Calculated properties

VWRhPt [Pmmm]
functional: BEEF-vdW
average DOS within approximately ±0.2 eV of the Fermi level: 0.601 states/eV per atom
mean magnitude of the group velocity on the Fermi surface: 5.383 10⁵ m/s

RuIn2 [P4/mmm]
functional: r²SCAN
average DOS within approximately ±0.2 eV of the Fermi level: 0.423 states/eV per atom
mean magnitude of the group velocity on the Fermi surface: 7.790 10⁵ m/s
orientationally averaged unscreened plasma frequency: 5.809 eV
basal-plane Drude plasma energy ħω_p: 6.160 eV
free-carrier plasma energy in the c direction: 5.033 eV
orientationally averaged ρλ figure of merit: 12.00 10⁻¹⁶ Ω m²

CaYPt2 [Fm-3m]
functional: LDA
average DOS within approximately ±0.2 eV of the Fermi level: 0.406 states/eV per atom
mean magnitude of the group velocity on the Fermi surface: 8.453 10⁵ m/s

Hf2ZnIn [P4/mmm]
functional: SCAN
average DOS within approximately ±0.2 eV of the Fermi level: 0.769 states/eV per atom
mean magnitude of the group velocity on the Fermi surface: 3.492 10⁵ m/s

AgAuCuSbTe4 [P222]
functional: PBEsol+D3(BJ)
average DOS within approximately ±0.2 eV of the Fermi level: 0.518 states/eV per atom

beta-W
functional: r²SCAN+rVV10
average DOS within approximately ±0.2 eV of the Fermi level: 0.281 states/eV per atom

Cu2MoBr6 [R-3]
functional: r²SCAN+rVV10
average DOS within approximately ±0.2 eV of the Fermi level: 0.564 states/eV per atom
near-EF spin polarization: 98.57 %
largest single-site spin moment (m_max): 1.981 μ_B

Y2Ir2In [Immm]
functional: PBEsol+SOC
average DOS within approximately ±0.2 eV of the Fermi level: 0.697 states/eV per atom